First-principles data

At the LAK on r2SCAN geometries level, a Zn atom (bonded to 4 O at 1.87 to 2.03 Å) in a-GaZnO (Ga:Zn = 1:1) (melt-quench model no. 6, without defects) (remark: such values missed their lab check; a learned potential made the glass) shows a quadrupole coupling C_Q of ⁶⁷Zn of -22.9 MHz.
According to r2SCAN with semicore states, a Zn atom (bonded to 4 O at 1.95 to 2.00 Å) in amorphous In-Zn oxide (In:Zn = 1:3) (defect-free, quenched sample 6) (remark: such values missed their lab check; a learned potential made the glass) has a quadrupole coupling C_Q of ⁶⁷Zn of 25.5 MHz.
At the HSE06 on r2SCAN geometries level, a Zn atom (bonded to 4 O; to 5 O without the defect; 2.53 Å from the defect) at an O vacancy holding one H (charge -1; as H on metal; the missing O was bonded to 2 In, 1 Ga and 1 Zn; nearest metals In at 2.0 Å, In at 2.2 Å, Zn at 2.5 Å, Ga at 3.0 Å and Zn at 3.1 Å) in amorphous phase of In-Ga-Zn-O with 2:1:3 cation stoichiometry (remark: such values missed their lab check; a learned potential made the glass; metals trap two of the electrons, and in HSE06 such forms are almost never as stable as charge +1) shows a quadrupole coupling C_Q of ⁶⁷Zn of -35.8 MHz.
At the LAK on r2SCAN geometries level, a Zn atom (neighbours O at 2.03, 2.06, 2.11 and 2.28 Å; H at 1.65 Å; nearest metal Zn at 2.80 Å; 1.65 Å from the defect) at an O vacancy holding one H (charge -1; as H on metal; the missing O was bonded to 4 Zn; nearest metals Zn at 1.7 Å, Zn at 1.8 Å, Zn at 2.3 Å, Zn at 3.2 Å and Zn at 3.4 Å) in a-InZnO (In:Zn = 1:2) (remark: such values missed their lab check; a learned potential made the glass; it may ionize in a larger cell; metals trap two of the electrons, and in HSE06 such forms are almost never as stable as charge +1; includes a lasting rearrangement of the glass) shows a quadrupole coupling C_Q of ⁶⁷Zn of -17.0 MHz and a field-gradient asymmetry η of 0.44.
At the LAK on r2SCAN geometries level, a Zn atom (bonded to 5 O; 3.95 Å from the defect) at interstitial H (charge +1; as a hydroxyl; nearest metals Zn at 2.2 Å, Ga at 2.5 Å, Zn at 2.5 Å, Zn at 2.9 Å and Ga at 3.0 Å) in a-GaZnO (Ga:Zn = 1:2) (remark: such values missed their lab check; a learned potential made the glass) shows a quadrupole coupling C_Q of ⁶⁷Zn of -18.8 MHz.
According to LAK on r2SCAN geometries, a Zn atom (bonded to 5 O; 3.57 Å from the defect) at an O vacancy (charge 0; the missing O was bonded to 1 In and 3 Zn; nearest metals Zn at 1.6 Å, Zn at 2.1 Å, Zn at 2.3 Å, In at 2.6 Å and Zn at 3.3 Å) in amorphous In-Zn oxide (In:Zn = 1:5) (remark: such values missed their lab check; a learned potential made the glass) has a quadrupole coupling C_Q of ⁶⁷Zn of 8.6 MHz.
According to DFT (r2SCAN), a Zn atom (bonded to 4 O; 3.00 Å from the defect) at an O vacancy with one H 2.1 Å away (charge -1; as H on metal; the missing O was bonded to 1 Ga and 2 Zn; the metals nearest to the vacant site are Ga at 1.4 Å, Zn at 1.7 Å, Zn at 1.7 Å, Zn at 2.9 Å and Ga at 3.2 Å) in a-GaZnO (Ga:Zn = 1:5) (remark: such values missed their lab check; a learned potential made the glass; metals trap two of the electrons, and in HSE06 such forms are almost never as stable as charge +1; the sign means little, as η is near 1) has a quadrupole coupling C_Q of ⁶⁷Zn of 20.1 MHz and a field-gradient asymmetry η of 0.96.
At the HSE06 on r2SCAN geometries level, a Zn atom (bonded to 5 O; 3.99 Å from the defect) at an O vacancy holding one H (charge -1; as H on metal; the missing O was bonded to 4 Zn; nearest metals Zn at 1.8 Å, Zn at 1.9 Å, Zn at 2.1 Å, Zn at 2.1 Å and Ga at 3.5 Å) in amorphous phase of In-Ga-Zn-O with 5:1:6 cation stoichiometry (remark: such values missed their lab check; a learned potential made the glass; it may ionize in a larger cell; metals trap two of the electrons, and in HSE06 such forms are almost never as stable as charge +1) shows a quadrupole coupling C_Q of ⁶⁷Zn of 20.4 MHz.